W₄SiGe₇ (space group #44) was studied in BLYP (remark: doubtful: it includes the strain energy of another functional's geometry), where its ΔH_mix relative to WSi₂ (I4/mmm) and WGe₂ (I4/mmm) equals 11.25 meV atom⁻¹.